Simulation summary

## Sc2Mg2Au3 [R-3m, rhombohedral]
DFT-r2SCAN results
density of states at the Fermi level: 0.58 per eV per atom

## IrBi2 [P21/c]
r²SCAN+rVV10 results
density of states at the Fermi level: 0.071 per eV per atom

## ScZrGa4 [Immm, orthorhombic]
DFT-r2SCAN results
density of states at the Fermi level: 0.30 per eV per atom

## Au8In3 [C2/m, monoclinic]
DFT-r2SCAN results
density of states at the Fermi level: 0.28 per eV per atom

## Sc3Si [P42/n, tetragonal]
DFT-r2SCAN results
density of states at the Fermi level: 0.94 per eV per atom

## Na2AgSnCl6 [R3]
r²SCAN+rVV10 results
density of states at the Fermi level: 0.29 per eV per atom

## Ca6Cu2Si7 [C2/m, monoclinic]
DFT-r2SCAN results
density of states at the Fermi level: 0.29 per eV per atom

## YMnRhGe2 [I-4m2]
DFT-r2SCAN results
density of states at the Fermi level: 0.35 per eV per atom

## Ag5ZnIn [P4/mmm]
DFT-r2SCAN results
density of states at the Fermi level: 0.33 per eV per atom

## K4ThPu3Se8 [R-3m]
r²SCAN+rVV10 results
density of states at the Fermi level: 0.59 per eV per atom

## BaGa12Ge4 [Im-3, cubic]
DFT-r2SCAN results
density of states at the Fermi level: 0.34 per eV per atom

## ErRh2Ge2 [I4/mmm]
DFT-r2SCAN results
density of states at the Fermi level: 0.47 per eV per atom